Computed values

According to WC, TaCo3 (space group R-3m) has a near-Fermi-level density of states (DOS, window half-width ≈ 0.4 eV) of 1.109 states/eV per atom.

At the r2SCAN+rVV10 level, barium iron tantalate (space group P4/mmm) (biaxially strained by +1.6% in the (001) plane) (remark: not the ground state) shows a net magnetization of 0.49 μ_B/atom.

At the vdW-DF-cx level, Sn2PbCdTe4 (space group Cmmm) shows a formation enthalpy of -0.34 eV atom⁻¹.

At the HLE17 level, CdMg3S4 (space group Pmm2) shows a median energy of optical transitions of 7.932 eV.

At the hybrid DFT (HSE06) level, Ga4N2PAs (space group P3m1) (ordered, space group P3m1, 20% unlike pairs) (remark: doubtful: it includes the strain energy of another functional's geometry) shows an energy per atom referenced to the P3m1-ordered phase with 40% unlike pairs of -23.80 meV/atom.

According to r2SCAN+D3(BJ), C18H12N6NiS4 (space group P-1) has a computed VBM–CBM gap of 1.15 eV.

At the PET-MAD-S 1.6+D3(BJ) (machine-learned potential) level, ε-iron monosilicide (space group P2_13) (+1.5% strain applied along the [110] axis) shows a total energy per atom referenced to zero strain of 2.414 meV/atom and a uniaxial stress σ (positive in tension) of 4.967 GPa.

At the DFT-PBEsol level, Cs2RbAsF6 (space group Fm-3m) shows a cell volume per atom of 20.7 Å³ per atom.

At the vdW-DF2 level, μ-Nb6Co7 (pressure: 20 GPa) shows a near-Fermi-level density of states (DOS, window half-width ≈ 0.4 eV) of 1.203 states/eV per atom, a spin polarization around the Fermi energy of -0.53 % and a maximum local spin moment of 0.205 μ_B.

According to rigid-ion Morse (force field), Zn2Zr3O8 (space group C2/m) has a wavenumber of the lowest-lying optical phonon at the Brillouin zone centre (negative if imaginary) of 99.90 cm⁻¹.

According to mBEEF, Ir3Ni4 (space group C2/m) has a near-Fermi-level density of states (DOS, window half-width ≈ 0.2 eV) of 1.139 states/eV per atom.

At the DFT-PBEsol level, KLiNb2O6 (space group Amm2) shows a formation enthalpy of -2.61 eV atom⁻¹.